Within PET-OMat-S (machine-learned potential), Cd4SnS4Te (space group No. 160) is found to have a G_H of 22.65 GPa, a Hill-averaged Young's modulus of 60.12 GPa, an elastic constant C11 of 85.31 GPa, an elastic constant C12 of 45.28 GPa, an elastic constant C13 of 42.49 GPa and an elastic constant C33 of 90.45 GPa.